Relaxed structures from a DFT study of Cd on Si's site at the 30° Shockley partial in Si (Fd-3m)

They can include metastable forms and reference structures, such as a clean host or a free molecule. Learned potentials proposed many of the starting structures, and made any amorphous part.

The defect in the dipole's cell (CdSi575, charge +2), relaxed in r2SCAN:
576
Lattice="20.5541 -18.8822 0.9265 19.5229 18.8822 -0.7957 0 0 15.3992" pbc="T T T"
Si 11.989 9.03 -0.329
Si 27.566 9.821 -0.261
Si 16.497 5.89 -0.158
Si 25.384 6.666 -0.169
Si 25.361 9.018 -0.185
Si 14.227 9.814 -0.216
Si 14.248 12.185 -0.207
Si 16.55 3.533 -0.087
Si 23.231 3.526 -0.065
Si 23.172 5.881 -0.124
Si 18.722 6.667 -0.128
Si 18.701 9.026 -0.148
Si 20.925 9.805 -0.142
Si 20.933 12.164 -0.116
Si 23.152 12.948 -0.141
Si 16.49 12.96 -0.133
Si 16.546 15.323 -0.061
Si 23.191 15.306 -0.073
Si 21.02 2.74 -0.045
Si 18.792 16.108 -0.032
Si 12.379 -0.409 0.139
Si 18.915 -0.397 0.082
Si 14.55 0.391 0.068
Si 21.122 0.385 0.065
Si 12.42 -2.776 0.265
Si 25.76 -2.755 0.25
Si 10.285 -6.033 0.436
Si 10.281 -3.724 0.434
Si 30.252 -3.524 0.406
Si 30.281 -5.894 0.487
Si 8.046 -6.727 0.553
Si 5.874 -2.772 0.663
Si 32.491 -2.838 0.653
Si 5.955 -0.391 0.84
Si 3.79 0.41 0.935
Si 39.549 -0.407 1.069
Si 37.358 0.408 1.111
Si 4.068 2.763 1.163
Si 6.334 3.528 1.239
Cd 32.818 -0.407 1.251
Si 6.379 5.893 1.319
Si 33.132 3.588 1.449
Si 33.135 5.934 1.49
Si 8.627 6.645 1.516
Si 28.705 6.71 1.622
Si 28.688 9.05 1.636
Si 10.872 9.84 1.57
Si 9.188 -0.622 1.711
Si 10.951 2.696 1.677
Si 30.933 2.812 1.707
Si 13.135 5.881 1.674
Si 26.508 5.89 1.745
Si 15.351 9.034 1.722
Si 24.251 9.797 1.747
Si 13.174 3.518 1.758
Si 26.557 3.534 1.804
Si 19.84 5.882 1.806
Si 15.364 6.671 1.751
Si 22.059 6.661 1.8
Si 22.034 9.017 1.781
Si 17.583 9.812 1.771
Si 24.251 12.148 1.767
Si 17.598 12.174 1.794
Si 19.828 12.953 1.814
Si 24.486 0.384 1.949
Si 17.679 2.745 1.86
Si 24.355 2.74 1.86
Si 19.898 3.525 1.868
Si 19.88 15.312 1.888
Si 22.107 16.106 1.871
Si 15.596 -0.398 2.04
Si 22.276 -0.402 1.98
Si 28.829 -0.393 1.989
Si 11.246 0.37 2.036
Si 17.802 0.392 2.003
Si 17.97 -16.106 2.099
Si 20.195 -15.317 2.079
Si 20.177 -3.535 2.112
Si 15.724 -2.752 2.128
Si 22.396 -2.757 2.117
Si 20.245 -12.958 2.157
Si 15.823 -12.157 2.209
Si 22.473 -12.18 2.17
Si 15.82 -9.807 2.234
Si 22.487 -9.819 2.2
Si 18.038 -9.025 2.196
Si 24.718 -9.046 2.243
Si 18.014 -6.671 2.181
Si 24.704 -6.683 2.221
Si 13.569 -5.904 2.244
Si 20.233 -5.891 2.17
Si 13.525 -3.551 2.192
Si 26.896 -3.539 2.216
Si 26.934 -5.903 2.295
Si 9.168 -2.881 2.325
Si 29.119 -2.724 2.289
Si 29.198 -9.856 2.397
Si 11.387 -9.065 2.353
Si 11.373 -6.726 2.371
Si 31.435 -6.66 2.447
Si 6.939 -5.957 2.494
Si 6.959 -3.617 2.539
Si 30.848 0.589 2.524
Si 33.676 -5.874 2.619
Si 33.694 -3.485 2.651
Si 7.258 0.367 2.689
Si 35.968 -2.745 2.776
Si 2.72 -0.408 2.852
Si 0.531 0.402 2.905
Si 36.205 -0.383 3
Si 7.481 2.706 3.149
Si 34.099 0.586 3.27
Si 34.224 2.895 3.389
Si 32.03 6.716 3.435
Si 9.75 3.433 3.533
Si 9.754 5.824 3.473
Si 11.989 9.031 3.521
Si 29.802 3.705 3.576
Si 29.791 6.018 3.559
Si 11.988 6.65 3.572
Si 14.222 9.828 3.628
Si 27.581 9.808 3.586
Si 14.236 12.204 3.637
Si 14.318 2.738 3.724
Si 27.659 2.757 3.733
Si 16.492 5.885 3.691
Si 23.182 5.88 3.722
Si 18.718 6.666 3.721
Si 25.394 6.669 3.675
Si 18.701 9.025 3.698
Si 25.367 9.022 3.662
Si 20.926 9.806 3.706
Si 20.94 12.166 3.729
Si 23.162 12.949 3.705
Si 16.48 12.969 3.712
Si 21.028 2.741 3.802
Si 16.543 3.527 3.764
Si 23.238 3.524 3.781
Si 16.522 15.334 3.78
Si 23.214 15.309 3.77
Si 18.77 16.11 3.816
Si 18.956 -0.395 3.919
Si 25.513 -0.407 3.931
Si 14.44 0.388 3.947
Si 21.162 0.386 3.902
Si 27.687 0.387 3.878
Si 21.28 -16.114 3.999
Si 23.521 -15.322 4.02
Si 19.056 -2.75 4.027
Si 12.228 -0.427 4.044
Si 16.92 -15.267 4.053
Si 23.58 -12.961 4.099
Si 16.933 -12.923 4.122
Si 19.151 -12.154 4.09
Si 19.152 -9.801 4.12
Si 21.375 -9.029 4.121
Si 21.35 -6.672 4.105
Si 16.902 -5.891 4.107
Si 23.576 -5.9 4.131
Si 16.847 -3.537 4.052
Si 23.522 -3.543 4.066
Si 12.414 -2.773 4.121
Si 25.743 -2.755 4.105
Si 25.821 -12.189 4.16
Si 12.507 -9.834 4.25
Si 25.845 -9.82 4.181
Si 14.713 -9.027 4.169
Si 14.69 -6.678 4.158
Si 28.091 -6.661 4.246
Si 28.085 -9.041 4.295
Si 10.243 -5.914 4.291
Si 30.327 -5.834 4.339
Si 10.223 -3.554 4.296
Si 30.338 -3.442 4.275
Si 8.044 -6.726 4.403
Si 5.916 -2.792 4.503
Si 32.619 -2.693 4.611
Si 6.136 -0.43 4.626
Si 3.929 0.391 4.735
Si 39.474 -0.404 4.932
Si 30.895 0.642 4.908
Si 37.271 0.409 4.993
Si 4.088 2.755 5.002
Si 32.967 -0.368 5.079
Si 6.349 3.519 5.072
Si 6.389 5.888 5.159
Si 33.122 3.674 5.32
Si 30.924 2.911 5.445
Si 33.133 5.996 5.361
Si 8.633 6.646 5.359
Si 10.873 9.844 5.419
Si 10.925 2.681 5.541
Si 13.126 5.87 5.525
Si 28.697 6.72 5.52
Si 28.686 9.058 5.509
Si 13.159 3.503 5.612
Si 26.5 5.897 5.602
Si 15.358 6.666 5.597
Si 22.061 6.661 5.644
Si 15.349 9.031 5.563
Si 22.035 9.015 5.627
Si 17.582 9.81 5.615
Si 24.251 9.794 5.595
Si 24.247 12.144 5.62
Si 17.6 12.172 5.632
Si 17.684 2.745 5.705
Si 24.345 2.743 5.719
Si 19.901 3.526 5.714
Si 26.546 3.542 5.654
Si 19.843 5.882 5.652
Si 19.832 12.953 5.656
Si 19.886 15.312 5.722
Si 22.115 16.106 5.707
Si 15.631 -0.399 5.845
Si 28.94 -0.367 5.76
Si 17.829 0.393 5.824
Si 24.438 0.387 5.849
Si 20.185 -15.317 5.937
Si 22.241 -0.402 5.862
Si 17.957 -16.109 5.965
Si 20.239 -12.958 6.01
Si 22.468 -12.175 6.023
Si 18.041 -9.019 6.05
Si 18.013 -6.667 6.037
Si 20.231 -5.89 6.024
Si 13.531 -3.554 6.04
Si 20.173 -3.534 5.966
Si 15.729 -2.753 5.969
Si 22.39 -2.756 5.972
Si 11.094 0.35 5.984
Si 15.831 -12.14 6.064
Si 15.824 -9.794 6.089
Si 22.488 -9.814 6.05
Si 24.722 -9.037 6.095
Si 24.713 -6.673 6.07
Si 13.574 -5.907 6.087
Si 26.947 -5.886 6.143
Si 26.913 -3.519 6.063
Si 29.148 -2.701 6.135
Si 29.202 -9.853 6.245
Si 11.386 -9.066 6.18
Si 11.376 -6.729 6.173
Si 31.442 -6.655 6.302
Si 6.934 -5.961 6.348
Si 9.143 -2.874 6.3
Si 6.943 -3.623 6.418
Si 33.684 -5.885 6.489
Si 33.72 -3.513 6.556
Si 2.775 -0.406 6.639
Si 7.099 0.395 6.637
Si 35.986 -2.758 6.652
Si 0.577 0.4 6.703
Si 36.159 -0.397 6.92
Si 9.148 -0.621 6.952
Si 7.453 2.724 7.017
Si 33.957 0.429 7.074
Si 34.164 2.791 7.198
Si 9.747 5.83 7.325
Si 32.022 6.743 7.304
Si 9.735 3.442 7.388
Si 29.843 3.575 7.435
Si 29.822 5.928 7.417
Si 11.984 6.649 7.421
Si 11.991 9.029 7.368
Si 27.566 9.823 7.439
Si 16.498 5.888 7.536
Si 25.383 6.668 7.53
Si 18.702 9.026 7.545
Si 25.36 9.019 7.515
Si 14.229 9.811 7.477
Si 14.254 12.18 7.486
Si 14.331 2.737 7.57
Si 27.657 2.768 7.58
Si 16.551 3.532 7.609
Si 23.228 3.528 7.635
Si 23.172 5.883 7.575
Si 18.723 6.667 7.568
Si 20.927 9.804 7.554
Si 20.935 12.163 7.577
Si 23.154 12.946 7.555
Si 16.496 12.952 7.561
Si 16.557 15.311 7.631
Si 23.191 15.304 7.621
Si 27.823 0.42 7.684
Si 21.018 2.742 7.655
Si 18.799 16.104 7.663
Si 21.293 -16.116 7.841
Si 12.38 -0.41 7.839
Si 18.912 -0.396 7.784
Si 25.618 -0.398 7.754
Si 14.553 0.391 7.767
Si 21.118 0.386 7.768
Si 16.865 -15.31 7.909
Si 23.532 -15.326 7.858
Si 23.585 -12.965 7.942
Si 19.135 -12.172 7.943
Si 16.837 -3.533 7.905
Si 23.53 -3.537 7.913
Si 19.046 -2.75 7.879
Si 16.912 -12.953 7.975
Si 25.827 -12.196 8.004
Si 19.147 -9.813 7.97
Si 25.847 -9.826 8.028
Si 14.707 -9.025 8.024
Si 21.371 -9.033 7.972
Si 14.68 -6.676 8.013
Si 21.354 -6.674 7.954
Si 16.892 -5.888 7.96
Si 23.581 -5.897 7.98
Si 12.421 -2.777 7.964
Si 25.756 -2.75 7.952
Si 12.488 -9.8 8.111
Si 28.084 -9.044 8.143
Si 28.087 -6.663 8.096
Si 10.286 -6.034 8.136
Si 10.281 -3.725 8.134
Si 30.325 -3.449 8.136
Si 30.322 -5.84 8.192
Si 8.045 -6.726 8.253
Si 5.875 -2.775 8.359
Si 32.597 -2.715 8.494
Si 5.961 -0.393 8.529
Si 3.798 0.41 8.619
Si 39.563 -0.412 8.752
Si 37.374 0.397 8.801
Si 4.07 2.763 8.86
Si 6.335 3.528 8.936
Si 32.82 -0.381 8.985
Si 6.38 5.893 9.016
Si 33.12 3.613 9.162
Si 33.134 5.952 9.198
Si 8.628 6.645 9.213
Si 28.695 6.727 9.336
Si 28.683 9.064 9.345
Si 10.875 9.836 9.267
Si 9.187 -0.623 9.409
Si 10.951 2.694 9.375
Si 30.913 2.873 9.387
Si 13.135 5.878 9.371
Si 26.502 5.898 9.449
Si 15.367 6.663 9.445
Si 15.356 9.023 9.412
Si 24.25 9.798 9.447
Si 13.174 3.516 9.457
Si 26.549 3.543 9.508
Si 19.84 5.884 9.506
Si 22.059 6.663 9.5
Si 22.034 9.018 9.48
Si 17.587 9.805 9.467
Si 24.249 12.149 9.467
Si 17.605 12.165 9.488
Si 19.834 12.948 9.51
Si 17.679 2.747 9.56
Si 24.349 2.744 9.563
Si 19.898 3.527 9.569
Si 19.888 15.306 9.582
Si 22.112 16.103 9.567
Si 15.596 -0.397 9.742
Si 22.268 -0.401 9.686
Si 28.834 -0.38 9.671
Si 11.246 0.369 9.735
Si 17.802 0.393 9.706
Si 24.472 0.389 9.659
Si 17.971 -16.117 9.8
Si 20.194 -15.32 9.778
Si 20.174 -3.535 9.812
Si 15.724 -2.751 9.829
Si 22.391 -2.756 9.816
Si 20.244 -12.962 9.856
Si 15.823 -12.154 9.915
Si 22.473 -12.181 9.869
Si 15.821 -9.805 9.937
Si 22.488 -9.819 9.898
Si 18.038 -9.025 9.897
Si 24.72 -9.044 9.942
Si 18.013 -6.671 9.882
Si 24.708 -6.68 9.919
Si 13.568 -5.901 9.946
Si 20.231 -5.891 9.87
Si 13.524 -3.548 9.893
Si 26.899 -3.531 9.914
Si 26.939 -5.895 9.994
Si 9.167 -2.882 10.024
Si 29.124 -2.711 9.994
Si 30.9 0.609 9.985
Si 29.201 -9.855 10.094
Si 11.384 -9.056 10.064
Si 11.371 -6.72 10.077
Si 31.449 -6.665 10.146
Si 6.938 -5.958 10.196
Si 6.958 -3.618 10.239
Si 33.698 -5.913 10.33
Si 33.748 -3.548 10.392
Si 7.255 0.365 10.387
Si 36.015 -2.779 10.489
Si 2.743 -0.411 10.537
Si 0.562 0.398 10.582
Si 36.305 -0.426 10.712
Si 34.139 0.374 10.812
Si 7.48 2.704 10.847
Si 34.207 2.753 11.028
Si 32.032 6.712 11.145
Si 9.749 3.43 11.232
Si 9.753 5.821 11.171
Si 11.99 9.023 11.218
Si 29.802 3.708 11.28
Si 29.791 6.019 11.265
Si 11.987 6.644 11.27
Si 14.231 9.795 11.325
Si 27.578 9.811 11.296
Si 14.256 12.158 11.332
Si 14.317 2.739 11.424
Si 27.659 2.764 11.433
Si 16.491 5.886 11.391
Si 23.18 5.882 11.425
Si 18.718 6.666 11.422
Si 25.392 6.673 11.381
Si 18.701 9.025 11.399
Si 25.364 9.025 11.365
Si 20.926 9.806 11.407
Si 20.94 12.166 11.43
Si 16.493 12.943 11.414
Si 23.162 12.949 11.406
Si 21.027 2.743 11.504
Si 16.543 3.528 11.464
Si 23.238 3.526 11.485
Si 16.549 15.302 11.491
Si 23.214 15.309 11.471
Si 18.79 16.099 11.517
Si 18.954 -0.394 11.623
Si 25.531 -0.402 11.626
Si 14.438 0.389 11.648
Si 21.161 0.388 11.608
Si 27.708 0.395 11.57
Si 21.286 -16.116 11.695
Si 16.888 -15.318 11.749
Si 23.523 -15.323 11.716
Si 19.055 -2.75 11.727
Si 12.225 -0.425 11.745
Si 16.92 -12.96 11.82
Si 23.581 -12.963 11.797
Si 19.139 -12.174 11.789
Si 19.145 -9.815 11.818
Si 21.369 -9.037 11.819
Si 21.347 -6.678 11.803
Si 16.901 -5.891 11.808
Si 23.573 -5.903 11.828
Si 16.846 -3.537 11.753
Si 23.517 -3.545 11.761
Si 12.412 -2.771 11.822
Si 25.736 -2.754 11.799
Si 25.821 -12.191 11.858
Si 25.844 -9.823 11.88
Si 14.713 -9.028 11.871
Si 14.69 -6.678 11.859
Si 28.089 -6.667 11.942
Si 12.508 -9.835 11.957
Si 28.084 -9.046 11.992
Si 10.24 -5.91 11.995
Si 30.327 -5.85 12.033
Si 10.221 -3.55 11.998
Si 30.342 -3.462 11.969
Si 8.041 -6.723 12.109
Si 5.916 -2.792 12.204
Si 32.632 -2.744 12.305
Si 6.135 -0.43 12.328
Si 3.926 0.389 12.437
Si 30.965 0.591 12.448
Si 39.548 -0.417 12.617
Si 33.031 -0.424 12.71
Si 37.377 0.395 12.661
Si 4.087 2.753 12.701
Si 6.348 3.515 12.771
Si 6.387 5.884 12.858
Si 33.148 3.591 12.983
Si 33.146 5.936 13.044
Si 30.945 2.845 13.109
Si 8.631 6.639 13.058
Si 10.871 9.832 13.116
Si 10.923 2.682 13.241
Si 13.125 5.87 13.227
Si 28.704 6.708 13.229
Si 28.689 9.05 13.215
Si 13.158 3.503 13.313
Si 26.502 5.896 13.304
Si 15.358 6.662 13.301
Si 22.059 6.662 13.347
Si 15.351 9.026 13.271
Si 22.033 9.017 13.33
Si 17.584 9.806 13.321
Si 24.248 9.796 13.298
Si 24.245 12.146 13.323
Si 17.603 12.167 13.344
Si 29.005 -0.372 13.418
Si 17.683 2.747 13.407
Si 24.351 2.741 13.42
Si 19.9 3.527 13.416
Si 26.552 3.541 13.357
Si 19.841 5.883 13.354
Si 19.833 12.95 13.361
Si 19.891 15.31 13.432
Si 22.118 16.107 13.411
Si 15.63 -0.398 13.546
Si 17.827 0.394 13.526
Si 24.455 0.386 13.549
Si 20.191 -15.318 13.632
Si 22.253 -0.402 13.562
Si 17.97 -16.119 13.654
Si 20.241 -12.96 13.707
Si 22.469 -12.177 13.721
Si 22.486 -9.817 13.748
Si 18.039 -9.026 13.748
Si 18.012 -6.672 13.735
Si 20.23 -5.893 13.723
Si 13.53 -3.554 13.74
Si 20.173 -3.536 13.665
Si 15.728 -2.752 13.669
Si 22.391 -2.758 13.671
Si 11.091 0.351 13.685
Si 15.829 -12.157 13.758
Si 15.823 -9.807 13.786
Si 24.719 -9.042 13.793
Si 24.708 -6.678 13.766
Si 13.573 -5.906 13.787
Si 26.94 -5.895 13.837
Si 26.9 -3.526 13.75
Si 29.132 -2.717 13.811
Si 29.198 -9.861 13.942
Si 11.387 -9.068 13.882
Si 11.375 -6.73 13.874
Si 31.436 -6.67 13.997
Si 9.141 -2.871 14.002
Si 6.931 -5.958 14.052
Si 6.941 -3.62 14.121
Si 33.694 -5.937 14.168
Si 33.731 -3.582 14.227
Si 35.993 -2.778 14.34
Si 7.093 0.396 14.342
Si 2.779 -0.406 14.351
Si 0.583 0.396 14.416
Si 36.28 -0.419 14.556
Si 34.128 0.378 14.641
Si 9.143 -0.619 14.655
Si 7.451 2.724 14.718
Si 34.192 2.746 14.886
Si 9.746 5.83 15.026
Si 32.034 6.711 14.985
Si 9.734 3.442 15.089
Si 29.876 3.51 15.128
Si 29.841 5.881 15.112
Si 11.983 6.65 15.122
Si 14.33 2.738 15.271
Si 27.672 2.756 15.276
Si 25.655 -0.401 15.446
Si 27.877 0.411 15.364
Si 21.292 -16.118 15.54
Si 16.875 -15.314 15.597
Si 23.53 -15.33 15.558
Si 23.581 -12.97 15.641
Si 19.138 -12.172 15.64
Si 16.838 -3.536 15.604
Si 23.532 -3.538 15.611
Si 19.048 -2.751 15.578
Si 16.917 -12.957 15.67
Si 25.821 -12.207 15.703
Si 19.148 -9.814 15.669
Si 25.835 -9.84 15.727
Si 14.706 -9.032 15.719
Si 21.372 -9.034 15.671
Si 14.679 -6.682 15.71
Si 21.355 -6.674 15.653
Si 16.891 -5.891 15.658
Si 23.582 -5.898 15.678
Si 12.493 -9.823 15.802
Si 28.069 -9.07 15.842
Si 28.057 -6.699 15.792
